Mo substituting for Ni at the Σ9 (221)[1-10] symmetric tilt grain boundary in CsCl-type NiAl, substituting for Ni 2.8 Å from the boundary plane, one solute atom per 0.74 nm² by r2SCAN meta-GGA (remark: not checked against measurements) => segregation energy from a substitutional site in bulk NiAl (negative if bound) 0.25 eV